First-principles data

am-InGaZnO4, O atom (bonded to 2 In and 2 Zn; 2.99 Å from the defect) at interstitial H (charge +1; as a hydroxyl; nearest metals Ga at 2.3 Å, Zn at 2.4 Å, Zn at 2.6 Å, In at 2.8 Å and In at 2.8 Å) by LAK on r2SCAN geometries (remark: such values missed their lab check; a learned potential made the glass; includes a lasting rearrangement of the glass) -> oxygen-17 quadrupolar coupling C_Q 0.98 MHz